HSE12s gives SrBi₂ZrO₆ (space group R3) (external pressure of 4 GPa) a calculated band gap of 4.26 eV.
PBEsol predicts that VIr₃ (space group Pm3̄m) (external pressure of 3 GPa) has a calculated band gap of 0.00 eV.